Calculated properties

[r²SCAN] Ca2Ga2Al (space group C2/m) (remark: metallic, and in good metals electrons carry most of the heat): bulk over shear modulus = 1.47, longitudinal sound speed = 5.23 km/s, transverse sound speed = 3.12 km/s, mean sound speed = 3.46 km/s, Debye temperature = 360 K, minimum lattice thermal conductivity = 0.78 W/(m K)
[r²SCAN+rVV10] Ca12Bi4N3Se (space group Im-3m) (remark: metallic, and in good metals electrons carry most of the heat): bulk over shear modulus = 1.33, longitudinal sound speed = 4.68 km/s, transverse sound speed = 2.87 km/s, mean sound speed = 3.17 km/s, Debye temperature = 322 K, minimum lattice thermal conductivity = 0.68 W/(m K)
[r²SCAN] La3Ag3Ga8 (space group Immm) (remark: metallic, and in good metals electrons carry most of the heat): bulk over shear modulus = 1.81, longitudinal sound speed = 4.23 km/s, transverse sound speed = 2.38 km/s, mean sound speed = 2.65 km/s, Debye temperature = 288 K, minimum lattice thermal conductivity = 0.67 W/(m K)
[r²SCAN+rVV10] Tm2(C2O4)3·6H2O (space group P-1): bulk over shear modulus = 2.26, longitudinal sound speed = 4.35 km/s, transverse sound speed = 2.29 km/s, mean sound speed = 2.56 km/s, Debye temperature = 362 K, minimum lattice thermal conductivity = 1.1 W/(m K)
[r²SCAN] BiPtSbO6 (space group P-31c): bulk over shear modulus = 2.37, longitudinal sound speed = 5.29 km/s, transverse sound speed = 2.75 km/s, mean sound speed = 3.08 km/s, Debye temperature = 386 K, minimum lattice thermal conductivity = 1.1 W/(m K)
[r²SCAN] SrZn2GeSi (space group I4mm) (remark: metallic, and in good metals electrons carry most of the heat): bulk over shear modulus = 1.67, longitudinal sound speed = 4.73 km/s, transverse sound speed = 2.73 km/s, mean sound speed = 3.03 km/s, Debye temperature = 335 K, minimum lattice thermal conductivity = 0.78 W/(m K)
[r²SCAN] Ag3Zn2In (space group Pmmn) (remark: metallic, and in good metals electrons carry most of the heat): bulk over shear modulus = 3.11, longitudinal sound speed = 3.69 km/s, transverse sound speed = 1.75 km/s, mean sound speed = 1.97 km/s, Debye temperature = 228 K, minimum lattice thermal conductivity = 0.60 W/(m K)
[r²SCAN] ZrGaAl6 (space group Cmmm) (remark: metallic, and in good metals electrons carry most of the heat): bulk over shear modulus = 1.86, longitudinal sound speed = 6.33 km/s, transverse sound speed = 3.55 km/s, mean sound speed = 3.95 km/s, Debye temperature = 457 K, minimum lattice thermal conductivity = 1.1 W/(m K)
[r²SCAN] Sr3InGa (space group Cmcm) (remark: metallic, and in good metals electrons carry most of the heat): bulk over shear modulus = 1.36, longitudinal sound speed = 3.32 km/s, transverse sound speed = 2.02 km/s, mean sound speed = 2.23 km/s, Debye temperature = 201 K, minimum lattice thermal conductivity = 0.37 W/(m K)
[r²SCAN+rVV10] C26H32F2S2 (space group P-1): bulk over shear modulus = 2.88, longitudinal sound speed = 3.53 km/s, transverse sound speed = 1.72 km/s, mean sound speed = 1.93 km/s, Debye temperature = 279 K, minimum lattice thermal conductivity = 0.91 W/(m K)
[r²SCAN+U] FeScIrO6 (space group P-31c): bulk over shear modulus = 2.06, longitudinal sound speed = 6.68 km/s, transverse sound speed = 3.63 km/s, mean sound speed = 4.05 km/s, Debye temperature = 544 K, minimum lattice thermal conductivity = 1.6 W/(m K)
[r²SCAN] HfS (space group I41md): bulk over shear modulus = 1.52, longitudinal sound speed = 5.44 km/s, transverse sound speed = 3.22 km/s, mean sound speed = 3.56 km/s, Debye temperature = 412 K, minimum lattice thermal conductivity = 0.99 W/(m K)
[r²SCAN] Ca2Ir4Ga3Ge (space group P-4m2) (remark: metallic, and in good metals electrons carry most of the heat): bulk over shear modulus = 4.09, longitudinal sound speed = 4.15 km/s, transverse sound speed = 1.78 km/s, mean sound speed = 2.01 km/s, Debye temperature = 228 K, minimum lattice thermal conductivity = 0.62 W/(m K)
[r²SCAN] Ca3Au7Ge4 (space group Imm2) (remark: metallic, and in good metals electrons carry most of the heat): bulk over shear modulus = 3.81, longitudinal sound speed = 3.37 km/s, transverse sound speed = 1.49 km/s, mean sound speed = 1.68 km/s, Debye temperature = 184 K, minimum lattice thermal conductivity = 0.48 W/(m K)
[r²SCAN+rVV10] cadmium diarsenide (CdAs2) (space group P4_12_12): bulk over shear modulus = 2.40, longitudinal sound speed = 3.90 km/s, transverse sound speed = 2.02 km/s, mean sound speed = 2.26 km/s, Debye temperature = 224 K, minimum lattice thermal conductivity = 0.49 W/(m K)
[r²SCAN] Ni2Pt (space group Immm) (remark: metallic, and in good metals electrons carry most of the heat): bulk over shear modulus = 2.48, longitudinal sound speed = 5.00 km/s, transverse sound speed = 2.56 km/s, mean sound speed = 2.87 km/s, Debye temperature = 370 K, minimum lattice thermal conductivity = 1.1 W/(m K)
[r²SCAN] Y4GaN3 (space group P6_3/mmc) (remark: metallic, and in good metals electrons carry most of the heat): bulk over shear modulus = 1.47, longitudinal sound speed = 6.45 km/s, transverse sound speed = 3.85 km/s, mean sound speed = 4.27 km/s, Debye temperature = 492 K, minimum lattice thermal conductivity = 1.2 W/(m K)
[r²SCAN+rVV10] SbNSe (space group P2_1/c): bulk over shear modulus = 1.70, longitudinal sound speed = 1.93 km/s, transverse sound speed = 1.11 km/s, mean sound speed = 1.23 km/s, Debye temperature = 116 K, minimum lattice thermal conductivity = 0.23 W/(m K)
[r²SCAN] Mn2Pt9In (space group P4/mmm) (remark: metallic, and in good metals electrons carry most of the heat): bulk over shear modulus = 2.90, longitudinal sound speed = 4.27 km/s, transverse sound speed = 2.07 km/s, mean sound speed = 2.33 km/s, Debye temperature = 279 K, minimum lattice thermal conductivity = 0.76 W/(m K)
[r²SCAN] Ni4GaSi (space group Pmc2_1) (remark: metallic, and in good metals electrons carry most of the heat): bulk over shear modulus = 2.47, longitudinal sound speed = 6.10 km/s, transverse sound speed = 3.13 km/s, mean sound speed = 3.50 km/s, Debye temperature = 469 K, minimum lattice thermal conductivity = 1.4 W/(m K)
[r²SCAN] SrY3Al8 (space group R3m) (remark: metallic, and in good metals electrons carry most of the heat): bulk over shear modulus = 1.33, longitudinal sound speed = 6.33 km/s, transverse sound speed = 3.88 km/s, mean sound speed = 4.28 km/s, Debye temperature = 463 K, minimum lattice thermal conductivity = 1.0 W/(m K)
[r²SCAN] Ti3PdC (space group Cmcm) (remark: metallic, and in good metals electrons carry most of the heat): bulk over shear modulus = 2.44, longitudinal sound speed = 6.50 km/s, transverse sound speed = 3.34 km/s, mean sound speed = 3.75 km/s, Debye temperature = 461 K, minimum lattice thermal conductivity = 1.3 W/(m K)
[r²SCAN] SrCuAl (space group P4/nmm) (remark: metallic, and in good metals electrons carry most of the heat): bulk over shear modulus = 1.28, longitudinal sound speed = 3.18 km/s, transverse sound speed = 1.96 km/s, mean sound speed = 2.17 km/s, Debye temperature = 222 K, minimum lattice thermal conductivity = 0.47 W/(m K)
[r²SCAN] VCr2 (space group Cmcm) (remark: metallic, and in good metals electrons carry most of the heat): bulk over shear modulus = 1.39, longitudinal sound speed = 5.76 km/s, transverse sound speed = 3.49 km/s, mean sound speed = 3.86 km/s, Debye temperature = 491 K, minimum lattice thermal conductivity = 1.3 W/(m K)
[r²SCAN] Cr2Ni3Rh3 (space group Pmmm) (remark: metallic, and in good metals electrons carry most of the heat): bulk over shear modulus = 1.69, longitudinal sound speed = 6.07 km/s, transverse sound speed = 3.49 km/s, mean sound speed = 3.87 km/s, Debye temperature = 498 K, minimum lattice thermal conductivity = 1.4 W/(m K)
[r²SCAN] Sc3Ni6Ga2 (space group Im-3m) (remark: metallic, and in good metals electrons carry most of the heat): bulk over shear modulus = 1.74, longitudinal sound speed = 5.72 km/s, transverse sound speed = 3.27 km/s, mean sound speed = 3.63 km/s, Debye temperature = 447 K, minimum lattice thermal conductivity = 1.2 W/(m K)
[r²SCAN+U] Co4InO8 (space group C2/m): bulk over shear modulus = 1.80, longitudinal sound speed = 6.51 km/s, transverse sound speed = 3.68 km/s, mean sound speed = 4.09 km/s, Debye temperature = 553 K, minimum lattice thermal conductivity = 1.6 W/(m K)
[r²SCAN] tau-boride Ni20Al3B6 (remark: metallic, and in good metals electrons carry most of the heat): bulk over shear modulus = 2.40, longitudinal sound speed = 6.88 km/s, transverse sound speed = 3.56 km/s, mean sound speed = 3.99 km/s, Debye temperature = 558 K, minimum lattice thermal conductivity = 1.7 W/(m K)
[r²SCAN] YMg2Au4Al (space group R-3m) (remark: metallic, and in good metals electrons carry most of the heat): bulk over shear modulus = 2.67, longitudinal sound speed = 3.68 km/s, transverse sound speed = 1.84 km/s, mean sound speed = 2.06 km/s, Debye temperature = 231 K, minimum lattice thermal conductivity = 0.58 W/(m K)
[r²SCAN] ordered Ca2Mg0.5Zn2.5 (space group P4/mmm) (remark: metallic, and in good metals electrons carry most of the heat): bulk over shear modulus = 1.62, longitudinal sound speed = 4.38 km/s, transverse sound speed = 2.55 km/s, mean sound speed = 2.83 km/s, Debye temperature = 297 K, minimum lattice thermal conductivity = 0.65 W/(m K)
[r²SCAN] TiRh6Al (space group P4/mmm) (remark: metallic, and in good metals electrons carry most of the heat): bulk over shear modulus = 2.14, longitudinal sound speed = 6.21 km/s, transverse sound speed = 3.33 km/s, mean sound speed = 3.72 km/s, Debye temperature = 461 K, minimum lattice thermal conductivity = 1.2 W/(m K)
[r²SCAN+rVV10] Sr2Ag2BiP (space group P3m1) (remark: metallic, and in good metals electrons carry most of the heat): bulk over shear modulus = 1.65, longitudinal sound speed = 3.65 km/s, transverse sound speed = 2.12 km/s, mean sound speed = 2.35 km/s, Debye temperature = 235 K, minimum lattice thermal conductivity = 0.50 W/(m K)